{"formula": "ZrSnS4 (zirconium tin sulfide)", "case": "Ga replacing Sn in a sheet, doped with 16.7% gallium", "xc": "PBE", "vertical distance between the top and bottom atoms [Å]": 3.360, "mean dopant-site bond length (CN = 6) [Å]": 2.610, "relative change in area per atom [%]": -0.862}
{"formula": "BiSSc3Se2Te3", "case": "neutral Sc vacancy (next to 3 Se and 3 Te) in a sheet, 20-atom host supercell", "xc": "PBE", "vertical distance between the top and bottom atoms [Å]": 7.089}
{"formula": "Hf6SSe14Ta2Te", "case": "neutral Hf vacancy (site 3 of 4) in a sheet, 24-atom host supercell", "xc": "PBE", "vertical distance between the top and bottom atoms [Å]": 3.386, "average outward displacement of the defect's nearest neighbors [Å]": -0.043, "maximum host-atom displacement [Å]": 0.366}
{"formula": "BSb", "case": "neutral Sb vacancy in a sheet, 32-atom host supercell", "xc": "PBEsol", "vertical distance between the top and bottom atoms [Å]": 1.285, "average outward displacement of the defect's nearest neighbors [Å]": -1.146, "maximum host-atom displacement [Å]": 2.854}
{"formula": "BiGeScTe4", "case": "neutral Ge-on-Te antisite (next to 3 Bi and 3 Ge) in a sheet, 28-atom host supercell", "xc": "r2SCAN", "vertical distance between the top and bottom atoms [Å]": 10.67, "average outward displacement of the defect's nearest neighbors [Å]": -0.235, "maximum host-atom displacement [Å]": 0.343}
{"formula": "NaOH", "case": "P substituting for O in a sheet, 25% P", "xc": "r2SCAN", "vertical distance between the top and bottom atoms [Å]": 4.842, "mean separation between the doped site and its nearest neighbour (NN) [Å]": 1.413, "relative change in area per atom [%]": 8.346}
{"formula": "GeSSe", "case": "neutral Se vacancy in a sheet, supercell of 36 atoms at an in-plane biaxial strain of -1%", "xc": "PBEsol", "vertical distance between the top and bottom atoms [Å]": 3.051, "average outward displacement of the defect's nearest neighbors [Å]": 0.255, "maximum host-atom displacement [Å]": 0.257}
{"formula": "NbSSe", "case": "Bi replacing Nb in a sheet, doped with 8.33% bismuth", "xc": "PBEsol", "vertical distance between the top and bottom atoms [Å]": 3.365, "mean dopant-site bond length (CN = 6) [Å]": 2.796, "relative change in area per atom [%]": 2.716}